Q: What does MACE-MPA-0 (machine-learned potential) give for ordered Sc0.75Al0.25N (space group Pmmm, orthorhombic) (+1.5% biaxial strain in the (100) plane)?
A: The energy relative to the unstrained cell is 7.206 meV/atom and the mean in-plane stress, positive in tension is 6.937 GPa.